Computed values

formula & system & method & closest Si-Ru approach [Å] & closest Si-Al approach [Å] & extra boundary-normal displacement of the grains compared with the clean boundary (positive = expansion) [Å] \\
\hline
Al-site Si in the Σ5 (210)/[001] symmetric tilt GB of RuAl with the CsCl structure & segregant areal density 0.84 nm^-2 & r²SCAN & 2.36 & 2.65 & -0.01 \\